Calculated properties

YHf15N8 in Imm2; r2SCAN meta-GGA; enthalpy of formation -1.31 eV atom⁻¹